Calculated properties

Formula; Space group; Case; Functional; Remark; E_form [eV per atom]
TiTlBr6; R-3; -; DFT (r2SCAN); -; -1.17
Ba4W2SO7; C2/m; -; mBEEF; doubtful: it includes the strain energy of another functional's geometry; -2.35
Ti3Ni4 intermetallic; I4/mmm; -; DFT (PBEsol); -; -0.36
AgAlSTe; I2_12_12_1; -; DFT (PBEsol); -; -0.49
Co8NiPt intermetallic; P3m1; -; DFT (r2SCAN); doubtful: it includes the strain energy of another functional's geometry; 0.01
MgLa3O (magnesium lanthanum oxide); Pm-3m; -; rSCAN; doubtful: it includes the strain energy of another functional's geometry; -1.34
SrAg2SnS3Se; P1; -; PET-OMat-S (machine-learned potential); -; -0.72
TaW5 intermetallic; C2/m; -; vdW-DF3-opt2; -; -0.07
MgZrPd2; Fm-3m; -; DFT (LDA); -; -0.71
ordered Sn0.5Ge0.1Si0.4; Cm; -; MACE-MPA-0 (machine-learned potential); -; 0.13
ordered NbS0.5Se0.5Te; P3m1; P3m1 order with 4% unlike pairs; rev-vdW-DF2; -; -0.71
Ag3SbTe4; C2/m; -; hybrid DFT (HSE06); doubtful: it includes the strain energy of another functional's geometry; -0.07
CsGdTe2 (cesium gadolinium telluride); P6_3/mmc; -; SOGGA; -; -1.36
LaRu2In2B (lanthanum ruthenium indium boride); P4/mmm; -; LAK; doubtful: it includes the strain energy of another functional's geometry; -0.42
Fe2MnB2 (iron manganese boride); P4/mbm; -; DFT (LDA); -; -0.35
Hf3SnSe7Te; P3m1; -; r2SCAN+rVV10; -; -1.22